PET-OMat-S (machine-learned potential) predicts that a Mg substitutional on In (Mg_In) in CoPdAu2In [P3m1] (substitution level 1/6) has a ΔE_sub of -0.52 eV.
GGA-PBEsol predicts that a Ga substitutional on Pb (Ga_Pb) in PbRu2ZrO6 [R3] (substitution level 1/4) has a ΔE_sub of -0.90 eV.
rMS-RPBEl predicts that Hf substituting for Ti in Ti3Se4 [P63/m] (1 in 12) (remark: doubtful: it includes the strain energy of another functional's geometry) has a ΔE_sub of -0.04 eV.
PET-OMAD-S (machine-learned potential) predicts that Sc substituting for Ca (6-fold site) in Ca3Cu2 [P4/mbm] (1 in 18) has a ΔE_sub of 0.23 eV.
r²SCAN predicts that a Zr substitutional on Mo (Zr_Mo) in MoP2 (molybdenum diphosphide) [Cmc21] (substitution level 1/12) has a ΔE_sub of -0.50 eV.
PET-OMAD-S (machine-learned potential) predicts that a Hg substitutional on Al (Hg_Al) in Ca4Zn2Al [R-3m] (substitution level 1/4) has a ΔE_sub of -0.72 eV.
GGA-PBEsol predicts that a Li substitutional on Cu (Li_Cu) (site 5 of 5) in NiCu8Al3 [C2] (substitution level 1/32) has a ΔE_sub of 0.11 eV.
r2SCAN-L gives Si substituting for Al (next to 6 Al, 2 Mo, 2 Rh and 2 W) in WMoRhAl5 [P4/mmm] (1 in 20) (remark: doubtful: it includes the strain energy of another functional's geometry) a ΔE_sub of 0.33 eV.
SCAN+rVV10 gives a Se substitutional on B (Se_B) in YNi3AuB [P-31m] (substitution level 1/6) (remark: doubtful: it includes the strain energy of another functional's geometry) a ΔE_sub of 1.64 eV.
GGA-PBEsol predicts that a Hf substitutional on vanadium (Hf_V) in vanadium aluminium carbide MAX phase (substitution level 1/16) has a ΔE_sub of 0.34 eV.
BEEF-vdW gives an Ag substitutional on Pd (Ag_Pd) (9-fold site) in Pd3S [Cmcm] (substitution level 1/24) (remark: doubtful: it includes the strain energy of another functional's geometry) a ΔE_sub of 0.19 eV.
GGA-PBEsol predicts that Mn substituting for Ti in Ti2Si3 [P63/mmc] (1 in 16) has a ΔE_sub of 1.25 eV.